Computed values

aqueous conversion of [TiO(C2O4)(OH)2]²⁻ (distorted square pyramidal, singlet, ligand bound by 2 carboxyl O) to [TiO(C2O4)(OH)2(H2O)]²⁻ (octahedral, singlet, ligand bound by 2 carboxyl O), balanced by liquid water; ligand, in any protonation state: oxalate
functional: LC-ωPBE-D3(BJ)/SMD//B3LYP-D4 with no outer waters
remark: not checked against measurements
standard Gibbs energy change at 25 °C: 24.5 kJ/mol

amorphous InGaZnO4 of low density (4.75 g/cm³), O atom (bonded to 2 Ga and 1 Zn at 1.86 to 1.98 Å), defect-free, quenched sample 5
functional: DFT-r2SCAN
remark: such values missed their lab check; a learned potential made the glass
quadrupole coupling C_Q of ¹⁷O: 4.27 MHz
field-gradient asymmetry η: 0.82

polar orthorhombic (Pca21) HfO2 with La on 3.12% of the cation sites, Sc on 3.12% of the cation sites and compensating vacancies on 1.56% of the O sites, stress-free, one quasi-random Hf30LaScO63 cell
functional: DFT-r2SCAN
remark: not checked against measurements
mean optical permittivity: 4.69

CO on the Mo/Si-terminated (110) surface of tetragonal MoSi2
functional: rev-vdW-DF2
remark: this method missed its lab check
adsorption energy (negative if bound): -2.03 eV
formation energy (against CH4(g), H2O(g) and H2(g)): 0.72 eV

Si–Si bond oxidation in SiH2(OH)-SiH2SiH3 (Si cluster model) by aqueous HO2⁻, multistep oxidation in 1 M etchant with 3 extra explicit solvent waters
functional: ωB97M-V/C-PCM//B3LYP-D4
remark: this method missed its lab check
Gibbs energy of the reactant complex relative to the separated reactants (25 °C): -12.5 kJ/mol
Gibbs energy of the first transition state relative to the separated reactants (Si-O forms, 25 °C): 11.4 kJ/mol
Gibbs energy of the intermediate relative to the separated reactants (adduct, 25 °C): -11.8 kJ/mol
Gibbs energy of the second transition state relative to the separated reactants (Si-O forms, Si-Si breaks, O-O breaks and H transfer, 25 °C): 5.1 kJ/mol
Gibbs energy of the product complex relative to the separated reactants (25 °C): -539.3 kJ/mol

gas-phase reaction IrCl(cod) + NH3 → Ir(NH2)(cod) + HCl, cod: 1,5-cyclooctadiene
functional: ωB97M-V//PBE0-D3(BJ)
remark: not checked against measurements; a species has a lower, rearranged form
reaction enthalpy at 298 K: 112.3 kJ/mol
Gibbs energy of reaction at 298 K and 1 bar: 113 kJ/mol
Gibbs energy of reaction at 500 K and 1 bar: 113 kJ/mol
Gibbs energy of reaction at 700 K and 1 bar: 112 kJ/mol

In2O3 with an amorphous structure, O atom (bonded to 4 In; 2.89 Å from the defect) at an O vacancy (charge +2; the missing O was bonded to 3 In; nearest metals In at 2.1 Å, In at 2.5 Å, In at 3.3 Å, In at 3.4 Å and In at 3.5 Å)
functional: DFT-r2SCAN
remark: not checked against measurements; a learned potential made the glass; includes a lasting rearrangement of the glass; without the cell's charged background, about 0.2 eV higher per unit of positive charge; with the core hole its sign may differ
initial-state O 1s binding-energy shift (relative to its element's mean in the defect-free film): 0.42 eV
initial-state O 1s binding-energy shift (relative to the same atom without the defect): 0.46 eV

isolated neutral Ge–Cs atom pair, lowest-lying state found, measured from the free-atom dissociation limit
functional: scalar-relativistic r2SCAN
remark: not checked against measurements
interaction energy (0.7 Å apart): 843.9 eV
interaction energy (0.8 Å apart): 512.6 eV
interaction energy (0.9 Å apart): 317.1 eV
interaction energy (1 Å apart): 203.7 eV
interaction energy (1.1 Å apart): 135.8 eV
interaction energy (1.2 Å apart): 92.65 eV

a-GaZnO (Ga:Zn = 5:1), O atom (neighbours Ga at 1.81 Å (which has 4 O), Ga at 1.84 Å (4 O), Zn at 2.12 Å (5 O); 2.68 Å from the defect) at an O vacancy holding one H (charge +1; as H on metal; the missing O was bonded to 3 Ga; nearest metals Ga at 2.0 Å, Ga at 2.4 Å, Ga at 2.5 Å, Ga at 3.1 Å and Zn at 3.5 Å)
functional: DFT-r2SCAN
remark: such values missed their lab check; a learned potential made the glass
quadrupole coupling C_Q of ¹⁷O: 5.18 MHz
field-gradient asymmetry η: 0.64

nitrogen vacancy near the Si2N2O/Si(001) interface, 0.4 Å on the Si side of interface 2, site bonded to 3 Si atoms
functional: DFT-HSE06
remark: one site in one model
net spin moment (charge state -1): 0.00 μB
shortest distance across the vacancy, Si-Si (charge state -1): 2.45 Å

amorphous Si3N4 with surface densities of 4.3 NH2 and 4.3 NH per nm², reaction C3H7Cl2Si* + H2O → C3H8Cl2OSi + H* at a full inhibitor layer of trichloro(propyl)silane (bound by Si(nPr)Cl3 + H* → SiC3H7Cl2* + HCl; 2.6 per nm²), lateral cell area 1.16 nm², under 10 Pa of gas
functional: transition-state theory on HSE06-D3(BJ)//r2SCAN+rVV10
remark: r2SCAN+rVV10 missed its lab check on layers' densities and losses; a higher saddle may lie on the way; its edge-sharing tetrahedra may be unusually reactive; one patch of a glass that a learned potential made; the slab has a lower form
Arrhenius activation energy of the reaction from the adsorbed state (250 °C): 1.11 eV
log10 of the rate constant of the reaction from the adsorbed state in s⁻¹ (250 °C): 0.5
log10 of the reverse rate constant in s⁻¹ (250 °C): -1.0
log10 of the reaction probability per collision (250 °C): -12.7

gaseous GeN⁻, singlet, anion of: germanium mononitride
functional: ωB97X-D3(BJ)
Ge-N distance: 1.661 Å

graphite(0001), one impact of a neutral 56 eV Ar atom, incident along the normal, on a line that passes 0.70 Å from C at the top and 0.72 Å from C at the top, slab at 0 K
functional: r2SCAN molecular dynamics
remark: the total energy wasn't well conserved; one trajectory, not a mean
greatest recoil energy of any of the slab's C atoms: 8.98 eV

the first transition state in the aqueous cleavage of the Si-N bond of Si(NH2)3-NHSi(NH2)3 (a cluster model of silicon nitride) by HF, 3 further explicit waters, etchant at 1 mol/L, associative path; at this point: Si-F forms
functional: B3LYP-D4/C-PCM
Si-N distance (bond to the leaving group): 1.719 Å
magnitude of the imaginary frequency: 164 cm-1
Si-F distance (forming bond): 2.280 Å
angle between the forming bond and the bond to the leaving group: 79 degrees

isolated neutral O–Cr atom pair, spin-polarized (unrestricted), lowest state found
functional: scalar-relativistic r2SCAN
net number of unpaired spins (0.125 Å apart): 2
net number of unpaired spins (0.15 Å apart): 2
net number of unpaired spins (0.2 Å apart): 0.00
net number of unpaired spins (0.25 Å apart): 0.00
net number of unpaired spins (0.3 Å apart): 0.00
net number of unpaired spins (0.35 Å apart): 0.00

nitrogen solute at the Σ5 (310)[001] coincidence-site-lattice symmetric tilt boundary in bcc molybdenum, area per solute atom of 0.78 nm²
functional: DFT-r2SCAN
remark: only its sign was checked against measurements
Rice-Wang change in the work of separation per solute atom (negative if embrittling) (solute left where the cleavage finds it): -0.94 eV
change in the work of separation per area (solute left where the cleavage finds it): -0.19 J/m²

the reaction cyclo[CCCH(O)CHCHCH]* → CCHCHCHCH(C)O* on Ru(10-11)
functional: rev-vdW-DF2
remark: not checked against measurements
reaction energy (each species adsorbed separately): -0.26 eV

amorphous TiO2 with 4.1 OH per nm², reaction O-H* + Hf(NMe2)4 → O-Hf(NMe2)3* + HNMe2 (Hf(NMe2)4 = tetrakis(dimethylamido)hafnium) at a full inhibitor layer of 3-hexyne (bound by hexyne + H* → C6H11*; 2.7 per nm²), less one molecule per cell,, 1.46 nm² cell
functional: r2SCAN+rVV10
remark: not checked against measurements; one patch of a glass that a learned potential made; the separated products may be too high
reaction energy (from the separated reactants to the separated products): -1.77 eV

gas-phase electron-impact dissociative ionization NbO2F + e⁻ → F⁺ + NbO2 + 2e⁻
functional: r2SCAN-D4//ωB97X-D3(BJ)
remark: not checked against measurements
thermochemical threshold energy at 0 K: 23.60 eV

gaseous PH2(OiPr), name: isopropoxyphosphine
functional: ωB97M-V//ωB97X-D3(BJ)
P 3p share of the orbital emptied by vertical ionization: 62 %
P 3s share of the orbital emptied by vertical ionization: 15 %
H 1s share of the orbital emptied by vertical ionization: 11 %
O 2p share of the orbital emptied by vertical ionization: 6 %
C 2p share of the orbital emptied by vertical ionization: 4 %
root-mean-square radius of the orbital emptied by vertical ionization: 1.6 Å

the gas-phase reaction SiCl(NMe2)3 → SiCl(NMe2)2 + NMe2
functional: a collision-limit estimate on PBE0-D3(BJ)
remark: not checked against measurements
log10 of an upper bound on the high-pressure rate constant in s⁻¹ (200 °C): -22.6
log10 of an upper bound on the high-pressure rate constant in s⁻¹ (300 °C): -15.2
log10 of an upper bound on the high-pressure rate constant in s⁻¹ (400 °C): -10.0

AlH2Cl_ads → AlHCl_ads + H_ads on aluminum-terminated RuAl(100)
functional: rev-vdW-DF2
remark: this method puts whole depositions too far uphill
reaction energy (each species adsorbed separately): 0.55 eV

gaseous ZnHBr, name: bromohydridozinc
functional: CCSD(T)//ωB97X-D3(BJ)
remark: not checked against measurements
vertical ionization energy: 10.69 eV
adiabatic ionization energy: 10.53 eV
adiabatic electron affinity: 0.31 eV
anion vertical detachment energy: 1.41 eV

SiCl3CH3 adsorbed on Ru/Si-terminated CsCl-type RuSi(110)
functional: optB88-vdW//rev-vdW-DF2
remark: the same calculation in rev-vdW-DF2 missed its lab check on binding energies
harmonic free energy of adsorption at 10 Pa (200 °C): 0.68 eV
harmonic free energy of adsorption at 10 Pa (300 °C): 0.92 eV
harmonic free energy of adsorption at 10 Pa (400 °C): 1.16 eV